DFT results

Rb₁₂GaGe₄NbS₁₈ in Cm | r2SCAN+rVV10 | net moment 0.00 μB per atom
WIn₂O₆ in P4₂/mnm | r2SCAN | net moment 0.00 μB per atom
Zn₄IrC₃ in Pc | r2SCAN | net moment 0.00 μB per atom
HfNiCuO₄ in Pc | r2SCAN+U | net moment 0.03 μB per atom
CuGa2Si2N5 in Pbcn | r2SCAN | net moment 0.00 μB per atom
In₃Rh₂Co₆Ti₄Ge in R3̄m | r2SCAN (remark: the magnetic order is undecided) | net moment 0.00 μB per atom
MnCa₃N₃ in P6₃/m | r2SCAN | net moment 0.00 μB per atom
VCrTe₄ in P2₁/m | r2SCAN+rVV10 | net moment 0.00 μB per atom
Zn₃HgRhY in R3m | r2SCAN | net moment 0.00 μB per atom
AlInMg₂Er₂La₂ in Fmm2 | r2SCAN (remark: 4f moments left out) | net moment 0.00 μB per atom
W₃TaZr₂C₃ in P4/mmm | r2SCAN | net moment 0.00 μB per atom
Ce3EuErN5 in R3m | r2SCAN (remark: 4f moments left out; the magnetic order is undecided) | net moment 0.00 μB per atom
Zn2Ti2O5 in Pm | r2SCAN+U | net moment 0.01 μB per atom
Sn₄ZnLi₁₀Te₅Se₉ in R3 | HSEsol | net moment 0.00 μB per atom
WOs₄Mn₃Ba₈O₂₄ in Pm3̄m | r2SCAN+U | net moment 0.22 μB per atom
Au₂Mn₂O₅ in R3̄m | r2SCAN+U (remark: the magnetic order is undecided) | net moment 0.58 μB per atom